SevenNet-0+D3(BJ) (machine-learned potential) predicts that Ba2ZnCdO2S2 (space group Cm) has an energy of formation of -1.80 eV/atom.

SevenNet-0 (machine-learned potential) predicts that Sc4SiGe3O14 (space group P1) has a volume of 12.5 Å³/atom.

r2SCAN+rVV10+SOC predicts that a (010)-oriented Pb₄Cd₂S₃Se₃ surface (space group C2/m) (12.4 Å thick film) (remark: doubtful: it includes the strain energy of another functional's geometry) has a surface energy of 0.45 J/m2.

r2SCAN+rVV10 predicts that Y substituting for Ta in Ta (space group Im-3m) (1 in 32) has a density of states within about 0.4 eV of the Fermi level of 1.246 states/eV per atom.

LDA predicts that PbCd₅S₃Se₃ (space group Cm) has a computed widest gap near the Fermi level of 0.615 eV and a computed gap between filled and empty levels of 0.615 eV.

r2SCAN gives the (110) surface of HfTaAg (space group P4/nmm) (14.4 Å film) a work function of 4.45 eV.

HSE06 gives a (100)-oriented Cd₄AsSe₂I surface (space group I4̄2m) (6.2 Å thick film) an electron affinity of 3.45 eV.

LDA gives a (0001)-oriented slab of InSn₃ (approximately 11 Å thick, with Pb on the outermost In sites) (remark: doubtful) a density of states within about 0.2 eV of the Fermi level of 0.622 states/eV per atom.